formula, theory, remark, bond dissociation energy at 0 K [eV]
I atom loss from gaseous GeClI3 to form GeClI2, PBE0-D3(BJ)//ωB97X-D3(BJ), not checked against measurements, 2.35
Cl atom loss from gaseous RhCl(PF3)2 to form Rh(PF3)2, PBE0-D3(BJ)//ωB97X-D3(BJ), not checked against measurements, 3.65
dissociation of gaseous Ir(SiH3)(CO)3 into Ir(CO)3 and SiH3, PBE0-D3(BJ)//ωB97X-D3(BJ), not checked against measurements, 3.08
reaction InF(g) → In(g) + F(g), PBE0-D3(BJ)//ωB97X-D3(BJ), not checked against measurements, 5.22